Calculated properties

r²SCAN with spin–orbit coupling gives GdKO₂ (space group R-3m) a MAE density of 0.058 MJ/m³ and a magnetic anisotropy ΔE of 0.024 meV per magnetic atom.